Computed values

Compound & Case & Method & Remark & Segregation energy from a substitutional site in bulk Ru (negative if bound) (most stable site) [eV] \\
\hline
Mn solute at the (21$\bar{3}$1) twin boundary in hexagonal close-packed Ru & one impurity atom per 0.93 nm² & RPBE & the same calculation in r2SCAN missed its lab check & -0.33 \\